[HSE06 with independent particles] CsTaSBr4 (#5), wavelength: 589: α at 589 nm based on the HSE06 electronic structure = 0 per μm, ε∞ (HSE06-IPA) = 3.88, Abbe value based on the HSE06 electronic structure = 14.3